CaFeNiAs₂ (#119)
functional: r²SCAN
volume: 17 Å³ per atom

V9O21(PO4) (I-4)
functional: r²SCAN
hole mass (in the ab plane): 7.4 m_e
hole mass (along c): 2.7 m_e

LaCuNb₂O₇Cl (#55)
functional: r2SCAN shifted to the HSE06 gap
refractive index at long wavelengths: 2.09
electronic permittivity: 4.38
refractive index at 589 nm: 2.16
birefringence at long wavelengths: 0.086
birefringence at 589 nm: 0.094
Abbe number: 19

Y₁₀C₃Bi₄ (#139)
functional: r2SCAN+rVV10
absorption of a small sphere in water (400 to 700 nm): 15 μm²/μm³
absorption of a small sphere in water (700 to 1350 nm): 11 μm²/μm³

Pd3AuB (Pm-3m)
functional: r²SCAN
interband ε2 (0.5 eV): 57
interband ε2 (0.75 eV): 68
interband ε2 (1 eV): 49
interband ε2 (1.25 eV): 38
interband ε2 (1.5 eV): 32
interband ε2 (2 eV): 27

PbBi2Nb2O9 (I4/mmm)
functional: r2SCAN shifted to the HSE06 gap
computed onset above band gap: 1.62 eV
onset of direct absorption at 10 per μm: 4.27 eV
direct absorption at 589 nm: 0.00 per μm
efficiency of an ideal solar cell 0.5 μm thick by direct absorption: 0.1 %

LiTmO₂ (#62)
functional: r²SCAN
remark: 4f levels left out
energy above hull: 0.0 meV/atom
density: 7.35 g/cm³

La₂RhZn (#11)
functional: r²SCAN
colour CIELAB (L*): 76
colour CIELAB (a*): 4
colour CIELAB (b*): 0.00
colour CIELAB (C*): 4

Na₃SF (#62)
functional: r2SCAN + SOC
valence spin splitting: 0.00 meV
valence spin splitting coefficient α: 0.00 eV Å
conduction spin splitting: 0.00 meV
conduction spin splitting coefficient α: 0.00 eV Å

Rb2PbO3 (Pnma)
functional: r²SCAN
distance to the next valence band: 0.00 eV

Li₂SnGeBr₆ (#146)
functional: r2SCAN+rVV10
electron mass (in the ab plane): 1.2 m_e
electron mass (along c): 0.98 m_e

Cu₂Ge₃O₈ (#12)
functional: r2SCAN+U
volume: 10 Å³ per atom

Ag₂PdCr₂S₆ (#12)
functional: r²SCAN
net moment: 0.0 μB per atom

Co₃Pt₅ (#65)
functional: r²SCAN
states at Fermi level with spin-orbit coupling: 0.81 per eV per atom
cohesive energy with spin-orbit coupling: 5.06 eV/atom

CaRh₂PdC (#123)
functional: r²SCAN
reflectance (450 nm): 46 %
reflectance (550 nm): 54 %
reflectance (633 nm): 56 %
reflectance (650 nm): 57 %

Hf2AuAl (Amm2)
functional: r²SCAN
nearest neighbours (Au–Al): 2.61 Å
nearest neighbours (Hf–Al): 2.87 Å

HoCoC (#131)
functional: r²SCAN
remark: 4f moments left out
log moment slope with log volume: 1.28
hydrostatic bulk modulus: 139 GPa

Zr₂Se₃S (#31)
functional: r2SCAN+rVV10
electrons per atom (filled shells, Zr 4d): 2.6
electrons per atom (filled shells, Se 4p): 4.5
band centre from the valence band top (filled shells, Se 4p): -2.33 eV
electrons per atom (filled shells, S 3p): 4.6
band centre from the valence band top (filled shells, S 3p): -2.91 eV

Cs₃Bi₂Cl₉ (#164)
functional: r2SCAN+rVV10
energy above hull: 0.0 meV/atom
cohesive energy: 3.17 eV/atom
density: 4.08 g/cm³
formation energy with spin-orbit coupling: -1.734 eV/atom
experiment: Cs3Bi2Cl9 (Pnma): density 3.848 g/cm³ (298 K)

RhPd₆Au (#123)
functional: r2SCAN + SOC
magnetic anisotropy constant: 0.98 MJ/m³
magnetic anisotropy energy: 0.75 meV per magnetic atom
magnetic anisotropy field: 6.7 T
magnetic hardness parameter: 3.02
bound on the energy product: 27 kJ/m³
spin magnetisation: 0.37 T

HfPdAl (#190)
functional: r²SCAN
colour CIELAB (L*): 80
colour CIELAB (a*): -2
colour CIELAB (b*): 3
colour CIELAB (C*): 3

Mg₂CoPt₉ (#123)
functional: r²SCAN
net moment: 0.0 μB per atom

ScNi5P (P4/mmm)
functional: r²SCAN
remark: metallic, and in good metals electrons carry most of the heat
bulk over shear modulus: 2.37
longitudinal sound speed: 6.21 km/s
transverse sound speed: 3.22 km/s
mean sound speed: 3.61 km/s
Debye temperature: 469 K
minimum lattice thermal conductivity: 1.3 W/(m K)

LiPbScO₄ (#74)
functional: r²SCAN
energy of formation: -2.2 eV per atom